Calculated properties

Formula & Symmetry & System & Theory & Remark & Result \\
\hline
V$_2$Mg$_3$O$_8$ & Cmce, orthorhombic & Pt replacing Mg (site 1 of 2), 1 in every 6 substituted & DFT (r2SCAN) & doubtful: it includes the strain energy of another functional's geometry & substitution energy 7.39 eV \\
Al$_2$ScB$_3$N$_6$ & Cm, monoclinic & neutral B vacancy (site 2 of 3), 36-atom supercell, elemental reference states & PET-OMat-S (machine-learned potential) & - & formation energy 3.90 eV \\